DFT results

formula, symmetry, system, method, remark, result
Co3Ni5, "Pmm2, No. 25", "neutral V_Co (site 1 of 3), 32 atoms/cell", r2SCAN, doubtful, net spin moment of the cell 35.28 μB
Sr3NiPbO6, R-3c, "S substituting for O, 1 in 24", r2SCAN+rVV10, -, net spin moment of the cell 8 μB; largest spin moment on one atom 1.629 μB
Li5ReO6, C2/m, "Pb substituting for Li (site 1 of 3), 1 in 20", r2SCAN, -, net spin moment of the cell 1 μB; largest spin moment on one atom 0.264 μB
Ca2AsI, "P3m1, No. 156", "Sn_As, Sn doping level: 25%", r2SCAN, -, net spin moment of the cell 0.999 μB; largest spin moment on one atom 0.284 μB
Zn2Cr3GaSe8, R-3m, "neutral Ga-on-Cr antisite, 28-atom cell", vdW-DF2, not the ground state, net spin moment of the cell 15 μB; largest spin moment on one atom 2.873 μB
8H-SiC, P63mc, "Se substituting for C (site 4 of 4), 12.5% Se", WC, doubtful, net spin moment of the cell 0.157 μB; largest spin moment on one atom 0.050 μB
K2NaGaI4, "P2/m, No. 10", "Se_I (next to 2 Ga, 3 K and 1 Na), Se doping level: 6.25%", ωB97X, -, net spin moment of the cell 1 μB
L12 FePd3, "Pm-3m, No. 221", "Ir_Fe, substitution level 1/8", r2SCAN+rVV10, doubtful, net spin moment of the cell 33.44 μB
PBr5, Pbcm, "neutral P vacancy, 48-atom cell", PBEsol, -, net spin moment of the cell 1 μB; largest spin moment on one atom 0.227 μB
Ni5O8, "C2/m, No. 12", "neutral V_Ni (site 1 of 3), 26 atoms/cell", r2SCAN, not the ground state, net spin moment of the cell 7.997 μB; largest spin moment on one atom 1.486 μB
CsLuTe2, P63/mmc, "Zr substituting for Lu, 1 in 8", TASK, -, net spin moment of the cell 1 μB; largest spin moment on one atom 0.683 μB
La6SiGe2Se3, "C2/m, No. 12", "neutral V_Ge, 36 atoms/cell", PBEsol, doubtful, net spin moment of the cell 0.462 μB; largest spin moment on one atom 0.019 μB
LuWO4Cl, "P-1, No. 2", "neutral V_Lu, 42 atoms/cell", mBEEF, -, net spin moment of the cell 1 μB; largest spin moment on one atom 0.464 μB
TaNbV2O10, "P1, No. 1", "neutral Vac_V (5-fold site), 28 atoms/cell", r2SCAN, doubtful, net spin moment of the cell 1 μB; largest spin moment on one atom 0.785 μB
InGaZnO4, R3m, "neutral N interstitial, 28-atom cell", r2SCAN, -, net spin moment of the cell 1 μB; largest spin moment on one atom 0.540 μB
SrNi2V2O8, R-3, "S substituting for O (4-fold site), 1 in 32", WC, -, net spin moment of the cell 0.000 μB; largest spin moment on one atom 1.418 μB